Within PBEsol, hexagonal Mo₂NiRu₃ in P-6m2 is found to have a lattice parameter a of 2.722 angstrom and a length of lattice vector c of 12.73 angstrom.
trigonal ordered HfS₁.₅Se₀.₅ in P3m1 was studied in r2SCAN+D3(BJ), where its lattice parameter a equals 3.651 angstrom and its length of lattice vector c equals 11.90 angstrom.
Within r2SCAN, trigonal O₉Pb₃Sn₂Ti in P3m1 is found to have a lattice parameter a of 5.722 angstrom and a length of lattice vector c of 7.061 angstrom.
Within r2SCAN, a Ge_Sb center (site 2 of 3) in tetragonal ordered In₀.₄Al₀.₆Sb in I-4m2 (1 out of 15) is found to have a lattice parameter a of 4.438 angstrom, a length of lattice vector c of 31.67 angstrom, an average distance from the dopant site to its 4 nearest neighbors of 2.561 angstrom and a relative change in volume per atom of -1.368 %.
Within r2SCAN, monoclinic Pb₇S₃Se₄ in Cm is found to have a lattice parameter a of 7.456 angstrom, a unit cell dimension b of 4.306 angstrom and a length of lattice vector c of 24.74 angstrom.
Within r2SCAN, a Ti_Sc center (3-fold site) in hexagonal BiP₂Sc₃ in P6₃/mmc (1 out of 18) is found to have a lattice parameter a of 3.822 angstrom, a length of lattice vector c of 19.91 angstrom, an average distance from the dopant site to its 3 nearest neighbors of 2.496 angstrom and a relative change in volume per atom of -0.997 %.
A Cr_V center in tetragonal N₂VZr in I4₁/amd (1 out of 8) was studied in r2SCAN (remark: not the ground state), where its lattice parameter a equals 4.445 angstrom, its length of lattice vector c equals 8.782 angstrom, its average distance from the dopant site to its 6 nearest neighbors equals 2.160 angstrom and its relative change in volume per atom equals -0.119 %.
A Zr_Y center (14-fold site) in hexagonal In₂PtY₆ in P-62m (1 out of 18) was studied in r2SCAN, where its lattice parameter a equals 8.647 angstrom, its length of lattice vector c equals 3.893 angstrom, its average distance from the dopant site to its 2 nearest neighbors equals 2.669 angstrom and its relative change in volume per atom equals -1.058 %.